Q: What does r2SCAN+rVV10 give for bis(acetylacetonato)dicarbonylruthenium adsorbed on a full inhibitor layer of bis(dimethylamino)dimethylsilane (bound by SiMe2(NMe2)2 + H* → SiC4H12N* + C2H7N; 0.7 per nm²) on methyl-terminated amorphous SiO2 with residual OH (2.8 Si-CH3 and 1.4 OH per nm²), a model of SiOCH (1.45 nm² cell) (remark: not checked against measurements; one patch of a glass that a learned potential made; the slab may have a lower form)?
A: The adsorption energy of the intact molecule, negative when bound is -0.82 eV.